Computed values

## FeNi5 (space group P4/mmm), (110) surface, 3.5 Å film
SOGGA results
average DOS within approximately ±0.2 eV of the Fermi level: 1.444 states/eV per atom
spin polarization near the Fermi level: -73.17 %
highest spin moment of any atom: 3.063 Bohr magnetons

## orthorhombic AuAg (001) (space group Pmma), film thickness 20.0 Å
PBEsol results
average DOS within approximately ±0.2 eV of the Fermi level: 0.285 states/eV per atom

## SrRuSn3 (space group I4mm), (100) surface, 9.6 Å film
HSE06 results
average DOS within approximately ±0.2 eV of the Fermi level: 0.524 states/eV per atom

## tetragonal In4SbSe3 (space group I4/mmm)
r2SCAN results
average DOS within approximately ±0.2 eV of the Fermi level: 0.352 states/eV per atom

## Ag2CuSnSe4 (space group I-42m), (100) surface, 11.4 Å film
LDA results
average DOS within approximately ±0.2 eV of the Fermi level: 0.436 states/eV per atom

## tetragonal BaPt4Al4 (100) (space group I4/m), film thickness 8.7 Å
r2SCAN results
remark: doubtful
average DOS within approximately ±0.2 eV of the Fermi level: 0.493 states/eV per atom

## tetragonal AuCuIn (110) (space group I4mm), film thickness 9.6 Å
r2SCAN results
remark: doubtful
average DOS within approximately ±0.2 eV of the Fermi level: 0.301 states/eV per atom

## Y3C2, film, in (11-20) orientation,, film thickness ~7 Å
SG4 results
average DOS within approximately ±0.2 eV of the Fermi level: 0.408 states/eV per atom

## orthorhombic MgY3Ir3Zn2 (space group Amm2)
HSE12s results
average DOS within approximately ±0.2 eV of the Fermi level: 0.414 states/eV per atom

## cubic Au2Al (space group Fm-3m)
optPBE-vdW results
average DOS within approximately ±0.2 eV of the Fermi level: 0.335 states/eV per atom
Fermi velocity averaged over the Fermi surface: 12.99 10⁵ m/s

## monoclinic Au3Ag2In2 (100) (space group C2/m), film thickness 11.8 Å
BEEF-vdW results
average DOS within approximately ±0.2 eV of the Fermi level: 0.279 states/eV per atom

## La2RuPd (space group Fm-3m), (110) surface, 10.1 Å film
HSE06 results
average DOS within approximately ±0.2 eV of the Fermi level: 0.450 states/eV per atom

## monoclinic ordered WSe0.5Te1.5 (space group Pm), two-dimensional crystal, 2 monolayers
HSE06+D3(BJ) results
average DOS within approximately ±0.2 eV of the Fermi level: 0.121 states/eV per atom

## trigonal Hf3NbAl2 (10-10) (space group P-3m1), film thickness 8.3 Å
r2SCAN+D3(BJ) results
average DOS within approximately ±0.2 eV of the Fermi level: 0.849 states/eV per atom

## tetragonal Zr6PdIn (100) (space group I4/mmm), film thickness 8.8 Å
HSE12s results
average DOS within approximately ±0.2 eV of the Fermi level: 0.888 states/eV per atom

## rhombohedral MgNi4P2 (11-20) (space group R-3m), film thickness 5.6 Å
HSE06 results
average DOS within approximately ±0.2 eV of the Fermi level: 0.345 states/eV per atom

## tetragonal GaSnBi (110) (space group I4mm), film thickness 12.2 Å
WC results
remark: doubtful
average DOS within approximately ±0.2 eV of the Fermi level: 0.430 states/eV per atom

## tetragonal MgIrZn (110) (space group I4mm), film thickness 8.9 Å
PBEsol results
average DOS within approximately ±0.2 eV of the Fermi level: 0.603 states/eV per atom

## ZrTiMn4, (10-10) film, about 12 Å thick
HSEsol results
average DOS within approximately ±0.2 eV of the Fermi level: 0.603 states/eV per atom

## orthorhombic V2HfMoO8 (100) (space group Cmm2), film thickness 9.8 Å
PBEsol results
average DOS within approximately ±0.2 eV of the Fermi level: 0.322 states/eV per atom
spin polarization near the Fermi level: 38.07 %
highest spin moment of any atom: 1.381 Bohr magnetons

## orthorhombic UPt (001) (space group Cmcm), film thickness 9.9 Å
BEEF-vdW results
average DOS within approximately ±0.2 eV of the Fermi level: 2.173 states/eV per atom
spin polarization near the Fermi level: 46.71 %
highest spin moment of any atom: 2.279 Bohr magnetons

## Ta3Nb4Rh, (110) film, about 9 Å thick, with Mo for the outermost Nb
PBEsol results
average DOS within approximately ±0.2 eV of the Fermi level: 1.040 states/eV per atom

## Ir2In5 (space group C2/c), (001) surface, 11.4 Å film
BEEF-vdW results
average DOS within approximately ±0.2 eV of the Fermi level: 0.398 states/eV per atom

## monoclinic Pd8InAl2 (100) (space group C2/m), film thickness 12.9 Å
PBEsol results
average DOS within approximately ±0.2 eV of the Fermi level: 0.441 states/eV per atom

## Rh3NiGa2 (space group P4/mmm)
r2SCAN+rVV10 results
average DOS within approximately ±0.2 eV of the Fermi level: 0.457 states/eV per atom
spin polarization near the Fermi level: -59.58 %
highest spin moment of any atom: 1.084 Bohr magnetons

## cubic NbIr3 (311) (space group Pm-3m), film thickness 4.7 Å
BLYP results
average DOS within approximately ±0.2 eV of the Fermi level: 0.887 states/eV per atom

## Ti2AgAl3 (space group Cmmm)
r2SCAN results
average DOS within approximately ±0.2 eV of the Fermi level: 0.446 states/eV per atom

## tetragonal ordered W0.5Mo0.5 (100) (space group P4/nmm), film thickness 6.7 Å
r2SCAN+SOC results
average DOS within approximately ±0.2 eV of the Fermi level: 0.792 states/eV per atom

## tetragonal Mg7InSn2 (100) (space group I4/mmm), film thickness 9.6 Å
r2SCAN+D3(BJ) results
average DOS within approximately ±0.2 eV of the Fermi level: 0.250 states/eV per atom

## tetragonal SmNi2B2C (100) (space group I4/mmm), film thickness 7.2 Å
PBEsol results
average DOS within approximately ±0.2 eV of the Fermi level: 1.750 states/eV per atom
spin polarization near the Fermi level: 80.06 %
highest spin moment of any atom: 5.456 Bohr magnetons

## monoclinic TiMo8 (010) (space group C2/m), film thickness 6.6 Å
N12 results
average DOS within approximately ±0.2 eV of the Fermi level: 1.096 states/eV per atom

## Pt3Zn2 (space group R-3m), (10-11) surface, 4.8 Å film
PBEsol results
average DOS within approximately ±0.2 eV of the Fermi level: 0.664 states/eV per atom